Computed values

[PET-OMat-S (machine-learned potential)] Mg4NiAu2 (R-3m), (10-10) surface, 5.2 Å slab: surface energy = 1.00 J/m2
[DFT (r2SCAN)] Au4Sn2Bi3 (C2/m), (100) surface, 11.8 Å slab: surface energy = 0.44 J/m2
[HISS] La3Zn2 (I4/mmm), (101) surface, 11.0 Å slab (remark: doubtful: it includes the strain energy of another functional's geometry): surface energy = 0.97 J/m2
[r2SCAN+SOC] SrCa2Mg2Ga2 (R-3m), (11-20) surface, 9.7 Å slab (remark: doubtful: it includes the strain energy of another functional's geometry): surface energy = 0.78 J/m2
[DFT (PBEsol)] α-Rb2Te (Pnma), (001) surface, 10.9 Å slab: surface energy = 0.20 J/m2
[hybrid DFT (HSE06)] Cs2Pb2STe2 (C2/m), (010) surface, 10.5 Å film: surface energy = 0.13 J/m2
[HSEsol] BaPd2InGe (P4/nmm), (100) surface, 6.7 Å slab (remark: doubtful: it includes the strain energy of another functional's geometry): surface energy = 0.82 J/m2
[hybrid DFT (HSE06)] MgCu2In (P63/mmc), (11-20) surface, 10.9 Å slab (remark: doubtful: it includes the strain energy of another functional's geometry): surface energy = 1.08 J/m2
[DFT (PBEsol)] TiAuAl (F-43m), (110) surface, 12.8 Å film: surface energy = 1.96 J/m2
[DFT (PBEsol)] MgCd2S3 (P-3m1), (10-10) surface, 6.5 Å film: surface energy = 0.92 J/m2
[DFT-LDA] ordered CdS0.5Te0.5 (R3m), (11-20) surface, 8.7 Å slab (remark: doubtful: it includes the strain energy of another functional's geometry): surface energy = 0.33 J/m2
[HSEsol] W2Cr (I4/mmm), (101) surface, 11.6 Å slab (remark: doubtful: it includes the strain energy of another functional's geometry): surface energy = 4.43 J/m2